Calculated properties

When the ligand transfer F* + SiCl3(CH3) → Cl* + SiFCl2(CH3), which hands Cl to a top Hf atom (originally bonded to 6 F) on HfF4 in the amorphous phase (1.39 nm² cell) is calculated with r2SCAN+rVV10 (remark: not checked against measurements; one site of one small amorphous model), the adsorption energy before reaction (negative if bound) is -0.65 eV, the energy change of reaction, separated reactants to products after desorption is -0.34 eV, the reaction energy before product desorption, relative to the separated reactants is -0.93 eV and the desorption energy of the gaseous reaction product is 0.60 eV.